Simulation summary

crystal  space group  theory  result
Ni7Sc  No. 225  r2SCAN meta-GGA  mean Bader basin volume (Sc) 8.9 Å³; mean Bader basin volume (Ni) 11.8 Å³
InKCl2  No. 123  r2SCAN+rVV10 shifted to the HSE06 gap  calculated onset above band gap 0.03 eV; onset of direct absorption at 10 per μm 3.11 eV; direct absorption at 589 nm 0.00 per μm; efficiency of an ideal solar cell 0.5 μm thick by direct absorption 17.0 %
Re2ScO6  No. 14  r2SCAN meta-GGA  states at Fermi level with spin-orbit coupling 0.34 per eV per atom
PdTe2  Cmce  r2SCAN+rVV10  mean Bader basin volume (Pd) 18.0 Å³; mean Bader basin volume (Te) 29.6 Å³
Sn2LaSe4  No. 63  r2SCAN+rVV10  interband ε2 (3 eV) 13; interband ε2 (5 eV) 9.3
Mn3FeSn2(PO4)6  P1  HSE06 hybrid DFT  calculated least direct gap 1.53 eV; calculated band gap with spin-orbit coupling 1.45 eV
Ru3P2  No. 164  r2SCAN meta-GGA  nearest neighbours (Ru–P) 2.26 Å
K3Np2PuS6  C2/m  r2SCAN+rVV10 shifted to the HSE06 gap  calculated onset above band gap 0.29 eV; onset of direct absorption at 10 per μm 1.67 eV; direct absorption at 589 nm 13 per μm; efficiency of an ideal solar cell 0.5 μm thick by direct absorption 23.5 %
In2AgTi  No. 123  r2SCAN meta-GGA  shear modulus 42.9 GPa; Young's modulus 111 GPa; Poisson ratio 0.29; density 8.22 g/cm³; hydrostatic bulk modulus 87.7 GPa; universal anisotropy index 0.40
AlCu4  No. 198  r2SCAN meta-GGA  nearest neighbours (Cu–Al) 2.36 Å; nearest neighbours (Cu–Cu) 2.51 Å
PdCa4Ge  No. 15  r2SCAN meta-GGA  resistivity times mean free path along worst axis 49.7 ×10⁻¹⁶ Ω m²
MnCuCs2I6  No. 139  r2SCAN+U+rVV10  mean Bader charge (Cs) 0.83 e; mean Bader charge (Cu) 0.58 e; mean Bader charge (Mn) 1.18 e; mean Bader charge (I) -0.57 e
MgInB2O6  No. 148  r2SCAN meta-GGA  net magnetic moment 0.1 μB/atom
MoLiNaCl6  No. 163  r2SCAN+U  other spins edge below the valence band top 0.75 eV; other spins edge above the conduction band bottom 1.32 eV
Ga2CuPdLa  No. 129  r2SCAN meta-GGA  unscreened plasma energy of free electrons 4.85 eV; least unscreened plasma energy over polarisations 3.58 eV; lowest plasmon 12.89 eV; plasmonic quality −ε1/ε2 at 633 nm 0.69; sunlight absorbed by an opaque piece 35 %; daylight through a 10 nm film 36 %
EuNiAtO6  P312  r2SCAN+U  net magnetic moment 0.9 μB/atom